Calculated properties

- amorphous InGaZnO4, Zn atom (bonded to 4 O; 2.58 Å from the defect) at interstitial H (charge +1; as a hydroxyl; nearest metals Ga at 2.3 Å, Ga at 2.4 Å, Zn at 2.6 Å, Zn at 2.6 Å and Ga at 2.9 Å): DFT-r2SCAN (remark: such values missed their lab check; a learned potential made the glass; the sign means little, as η is near 1) electric quadrupole interaction constant C_Q(⁶⁷Zn) 18.9 MHz, electric-field-gradient (EFG) asymmetry η 0.91
- amorphous In-Zn-O with In:Zn = 1:3, Zn atom (bonded to 4 O at 1.97 to 2.07 Å), defect-free, melt-quenched sample 4: HSE06 on r2SCAN geometries (remark: such values missed their lab check; a learned potential made the glass) electric quadrupole interaction constant C_Q(⁶⁷Zn) 13.4 MHz
- amorphous In-Ga-Zn-O (In:Ga:Zn = 5:1:6), Zn atom (bonded to 4 O at 1.92 to 2.08 Å) (the lower in coupling of 2 such), defect-free, melt-quenched sample 3: DFT-r2SCAN (remark: such values missed their lab check; a learned potential made the glass) electric quadrupole interaction constant C_Q(⁶⁷Zn) 17.1 MHz, electric-field-gradient (EFG) asymmetry η 0.70
- amorphous In-Zn-O with In:Zn = 1:5, Zn atom (bonded to 4 O; 3.15 Å from the defect) at an O vacancy (charge 0; the missing O was bonded to 3 In; nearest metals In at 1.8 Å, In at 1.9 Å, In at 2.3 Å, Zn at 3.1 Å and Zn at 3.2 Å): HSE06 on r2SCAN geometries (remark: such values missed their lab check; a learned potential made the glass) electric quadrupole interaction constant C_Q(⁶⁷Zn) -26.4 MHz
- amorphous Ga-Zn-O with Ga:Zn = 1:2, Zn atom (bonded to 4 O at 1.92 to 2.08 Å), defect-free, melt-quenched sample 1: LAK on r2SCAN geometries (remark: such values missed their lab check; a learned potential made the glass) electric quadrupole interaction constant C_Q(⁶⁷Zn) 23.2 MHz
- amorphous In-Ga-Zn-O (In:Ga:Zn = 1:1:2), Zn atom (bonded to 4 O; 3.88 Å from the defect) at an O vacancy (charge +2; the missing O was bonded to 1 In and 2 Ga; nearest metals In at 2.2 Å, Ga at 3.0 Å, Ga at 3.0 Å, Zn at 3.1 Å and Ga at 3.4 Å): LAK on r2SCAN geometries (remark: such values missed their lab check; a learned potential made the glass) electric quadrupole interaction constant C_Q(⁶⁷Zn) -25.2 MHz
- amorphous In-Ga-Zn-O (In:Ga:Zn = 5:1:3), Zn atom (bonded to 6 O at 1.98 to 2.43 Å), defect-free, melt-quenched sample 1: HSE06 on r2SCAN geometries (remark: such values missed their lab check; a learned potential made the glass) electric quadrupole interaction constant C_Q(⁶⁷Zn) -7.1 MHz
- amorphous Ga-Zn oxide (Ga:Zn = 1:5), Zn atom (bonded to 4 O; 3.56 Å from the defect) at an O vacancy holding two H (charge +2; as one H on metal and a hydroxyl; the missing O was bonded to 2 Ga and 1 Zn; nearest metals Ga at 1.4 Å, Zn at 1.9 Å, Ga at 2.3 Å, Zn at 3.6 Å and Zn at 3.6 Å): DFT-r2SCAN (remark: such values missed their lab check; a learned potential made the glass; includes a lasting rearrangement of the glass) electric quadrupole interaction constant C_Q(⁶⁷Zn) -29.0 MHz, electric-field-gradient (EFG) asymmetry η 0.36
- amorphous Ga-Zn-O with Ga:Zn = 1:1, Zn atom (bonded to 4 O and 1 H; to 4 O without the defect; 1.86 Å from the defect) at interstitial H (charge -1; as H on metal; nearest metals Zn at 1.6 Å, Zn at 1.9 Å, Ga at 2.2 Å, Ga at 3.0 Å and Ga at 3.1 Å): DFT-r2SCAN (remark: such values missed their lab check; a learned potential made the glass; usually not the lowest form at this charge) electric quadrupole interaction constant C_Q(⁶⁷Zn) 15.6 MHz, electric-field-gradient (EFG) asymmetry η 0.71
- amorphous In-Ga-Zn-O (In:Ga:Zn = 3:1:2), Zn atom (bonded to 4 O at 1.90 to 2.07 Å), defect-free, melt-quenched sample 6: DFT-r2SCAN (remark: such values missed their lab check; a learned potential made the glass) electric quadrupole interaction constant C_Q(⁶⁷Zn) 18.6 MHz, electric-field-gradient (EFG) asymmetry η 0.80
- amorphous In-Ga-Zn-O (In:Ga:Zn = 1:1:4), Zn atom (bonded to 4 O at 1.91 to 2.03 Å), defect-free, melt-quenched sample 2: DFT-r2SCAN (remark: such values missed their lab check; a learned potential made the glass) electric quadrupole interaction constant C_Q(⁶⁷Zn) -21.4 MHz, electric-field-gradient (EFG) asymmetry η 0.21
- amorphous In-Ga-Zn oxide (In:Ga:Zn = 2:1:1), Zn atom (bonded to 4 O and 1 H; to 4 O without the defect; 1.85 Å from the defect) at an O vacancy holding two H (charge +2; as one H on metal and a hydroxyl; the missing O was bonded to 1 In, 1 Ga and 1 Zn; nearest metals Ga at 1.8 Å, Zn at 2.1 Å, In at 2.1 Å, Ga at 3.0 Å and Zn at 3.6 Å): DFT-r2SCAN (remark: such values missed their lab check; a learned potential made the glass; includes a lasting rearrangement of the glass) electric quadrupole interaction constant C_Q(⁶⁷Zn) 36.8 MHz, electric-field-gradient (EFG) asymmetry η 0.38
- amorphous In-Ga-Zn-O (In:Ga:Zn = 2:1:3), Zn atom (bonded to 4 O; 3.94 Å from the defect) at an O vacancy holding two H (charge 0; as two H on metals; the missing O was bonded to 1 In, 1 Ga and 2 Zn; nearest metals Ga at 1.9 Å, Zn at 2.1 Å, Zn at 2.1 Å, In at 2.4 Å and Zn at 3.3 Å): HSE06 on r2SCAN geometries (remark: such values missed their lab check; a learned potential made the glass) electric quadrupole interaction constant C_Q(⁶⁷Zn) 29.2 MHz
- amorphous In-Ga-Zn-O (In:Ga:Zn = 1:3:2), Zn atom (bonded to 4 O at 1.91 to 2.06 Å), defect-free, melt-quenched sample 5: HSE06 on r2SCAN geometries (remark: such values missed their lab check; a learned potential made the glass; the sign means little, as η is near 1) electric quadrupole interaction constant C_Q(⁶⁷Zn) -13.3 MHz
- amorphous In-Ga-Zn-O (In:Ga:Zn = 1:3:6), Zn atom (bonded to 4 O at 1.91 to 2.12 Å), defect-free, melt-quenched sample 1: HSE06 on r2SCAN geometries (remark: such values missed their lab check; a learned potential made the glass) electric quadrupole interaction constant C_Q(⁶⁷Zn) 22.4 MHz
- amorphous In-Ga-Zn-O (In:Ga:Zn = 4:2:3), Zn atom (bonded to 4 O at 1.92 to 2.02 Å), defect-free, melt-quenched sample 1: HSE06 on r2SCAN geometries (remark: such values missed their lab check; a learned potential made the glass; the sign means little, as η is near 1) electric quadrupole interaction constant C_Q(⁶⁷Zn) 6.0 MHz